Simulation summary

compound; space group; case; theory; remark; result
gaseous Nb(OEt)4; -; name: tetraethoxoniobium; ωB97X-D3(BJ); -; "stockholder (Hirshfeld) charge on Nb 0.82 e; Hirshfeld charge on each ethoxo ligand -0.20 e; Hirshfeld atomic spin population of niobium 0.80; Hirshfeld spin population on each ethoxo ligand 0.06"
the reaction CCHCHCCHCHCHCO* → CHCHCHCCHCHC* + CO* on Rh(211); -; -; harmonic transition-state theory on RPBE//rev-vdW-DF2; -; "decadic logarithm of the forward rate coefficient in s⁻¹ at 200 °C 11.1; decadic logarithm of the forward rate coefficient in s⁻¹ at 300 °C 11.5; decadic logarithm of the forward rate coefficient in s⁻¹ at 400 °C 11.9; log10 of the reverse rate constant in s⁻¹ at 300 °C, per site at unit coverages -1.3"
InGaZnO4 in a low-density amorphous state at 5.53 g/cm³; -; "In atom (bonded to 5 O; 3.71 Å from the defect) at an O vacancy holding two H (charge +2; as one H on metal and a hydroxyl; the missing O was bonded to 4 In; nearest metals In at 2.3 Å, In at 2.3 Å, In at 2.3 Å, In at 2.6 Å and Ga at 3.6 Å)"; LAK on r2SCAN geometries; "such values missed their lab check, which had only other elements; a learned potential made the glass"; indium-115 quadrupolar coupling C_Q 224 MHz
SiHCl3(ads) → SiCl3(ads) + H(ads) on MoSi2(112) (tetragonal, Si termination, O precoverage 12.1 nm⁻²); -; simulation cell of 1.24 nm² in the surface plane; harmonic transition-state theory on rev-vdW-DF2; "this method missed its lab check on clean surfaces' barriers; the surface itself rearranges; the layer rearranges into a lower form than its reference; the layer has a lower arrangement that the search missed; may include a further rebuilding of the surface; only an estimate, as no saddle converged"; log10 of the reverse rate constant in s⁻¹ at 300 °C, per site at unit coverages 1.3
beta-gallium oxide; -; fluorine substitutional on oxygen complexed with hydrogen at an interstitial site, q = 0, 3-coordinate O site, point group C1; PBEsol at r2SCAN's lattice; -; "shortest H–Ga bond length at the defect 1.623 Å; shortest F–Ga bond length at the defect 1.950 Å"
OH-terminated α-quartz SiO2(0001) (9.7 geminal silanols/nm²); -; etch step (*O)2Si(OH)2 + HF(g) → (*O)2SiF(OH) + H2O(g) (HF replacing OH, with a neighbouring group of the surface as the proton's relay), lateral cell area of 1.44 nm²; RPBE//r2SCAN+rVV10; not checked against measurements; "adsorption energy before reaction (negative if bound) -0.29 eV; net reaction energy including product desorption, relative to the separated reactants -0.20 eV; E(adsorbed products) − E(separated reactants) -0.15 eV; product desorption energy -0.05 eV"
wurtzite GaN with Zn on 12.5% of the cation sites and Hf on 12.5% of the cation sites; -; stress-free, one quasi-random Ga36Zn6Hf6N48 cell, lowest unconstrained path found for polarization reversal in 48 formula units; PBEsol; not checked against measurements; ΔE_sw (switching barrier) 87.0 meV per formula unit
orthorhombic Si2N2O (disilicon dinitride oxide); Cmc21, orthorhombic; boron substitutional on silicon complexed with an oxygen vacancy defect, charge 0, spin 1/2, about C1 symmetry, nucleus: N with 3 Si at 1.72 to 1.73 Å, 1.73 Å from the atom with the most spin; PBEsol on HSE06 geometries; -; "¹⁴N Fermi contact hyperfine constant 21.7 MHz; nitrogen-14 anisotropic hyperfine parameter (A∥ − a)/2 3.40 MHz; ¹⁴N quadrupole coupling constant e²qQ/h -1.97 MHz; spin-up minus spin-down electron count in the atom's Voronoi cell 0.071 electrons"